First-principles data

1. HfZrCoNi [No. 38]: PBEsol+DMFT largest paramagnetic-state d-shell local moment at long times 0.125 μB, largest equal-time local magnetic moment of any d shell 1.428 μB, quasiparticle mass enhancement 1.123
2. Mg$_2$VO$_3$ [No. 12]: PBEsol+DMFT largest paramagnetic-state d-shell local moment at long times 2.871 μB, largest equal-time local magnetic moment of any d shell 2.954 μB